First-principles data

At the HSE06 on r2SCAN geometries level, an In atom (bonded to 6 O at 2.07 to 2.51 Å) in amorphous InGaZnO$_{4}$ quenched at 3 K/ps (undefected host, quenched structure no. 2) (remark: such values missed their lab check, which had only other elements; a learned potential made the glass) shows a QCC C_Q for In-115 of -288 MHz.